Simulation summary

A (110) slab of ordered Mg0.75Zn0.25Te (P-43m, No. 215) was studied in r²SCAN, where its surface energy σ equals 0.36 J m-2.
Within GGA-PBEsol, IrAl3 (P63/mmc) is found to have a K_0 of 160 GPa.
Within r2SCAN+U, LiV4O10 (P1) is found to have a G-modulus of 20 GPa and a modulus of elasticity in tension of 48 GPa.
Within r²SCAN, Hf7Rh3 (P63mc) is found to have a mean atomic volume of 20.2 Å^3/atom.
Within r2SCAN+rVV10, CdZn3S4 (I-42m) is found to have a calculated density of 4.40 g/cm3, a formation energy ΔE_cp relative to the most competing phases of 10 meV/atom and a cohesion energy of 3.24 eV per atom.
Within GGA-PBEsol, Pb2O3 (P21/c) is found to have a heat of formation of -1.00 eV per atom. When it is measured, the formation enthalpy is -491.7 kJ/mol (298 K).
CaGa2Te4 (I422, No. 97) was studied in r²SCAN, where its K_0 equals 29 GPa.
Ba3ZrF10 (Cmcm) was studied in r²SCAN, where its heat of formation equals -4.21 eV per atom.